First-principles data

r2SCAN ΔSCF predicts that Be on In's site next to Si on In's site in zinc-blende InP (F-43m) (charge 0, atom: Be with 4 P at 2.22 to 2.37 Å, part of the defect) (remark: such values missed their lab check, which had only other elements; one k-point can split like atoms by about 0.3 eV; functionals differ on Be's initial-state shifts) has an initial-state term of ΔE_B(Be 1s) (reference: Be on the In site, defect charge -1) of 0.39 eV and a final-state contribution to the Be 1s core-level shift relative to Be on the In site in charge state -1 of 0.03 eV.

r2SCAN ΔSCF predicts that F on O's site next to a vacancy of Be in wurtzite BeO (P63mc) (charge -1, atom: Be with 3 O at 1.60 to 1.63 Å and 1 F at 1.68 Å, 1.7 Å from the defect) (remark: such values missed their lab check, which had only other elements; functionals differ on Be's initial-state shifts) has a Be 1s BE shift due to initial-state effects, relative to the perfect lattice of 0.11 eV and a final-state contribution to the Be 1s core-level shift relative to the perfect crystal of 0.16 eV.

r2SCAN ΔSCF predicts that a Be–S defect pair (Be_Ga–S_As) in CuAu-type InGaAs₂ (In and Ga in alternate (001) planes (the real alloy is mostly random), charge 0, atom: Be with 1 S at 2.31 Å and 3 As at 2.31 to 2.32 Å, part of the defect) (remark: such values missed their lab check, which had only other elements; one k-point can split like atoms by about 0.3 eV; functionals differ on Be's initial-state shifts) has an initial-state term of ΔE_B(Be 1s) (reference: Be on the Ga site, defect charge -1) of 0.62 eV and a final-state contribution to the Be 1s core-level shift relative to Be on the Ga site in charge state -1 of 0.15 eV.

r2SCAN ΔSCF gives As on N's site next to Be on Ga's site in wurtzite GaN (P63mc) (charge -1, atom: Be with 3 N at 1.78 Å and 1 As at 2.12 Å, part of the defect) (remark: such values missed their lab check, which had only other elements; functionals differ on Be's initial-state shifts) an initial-state term of ΔE_B(Be 1s) (reference: Be on the Ga site, defect charge -1) of -0.24 eV and a final-state contribution to the Be 1s core-level shift relative to Be on the Ga site in charge state -1 of -0.29 eV.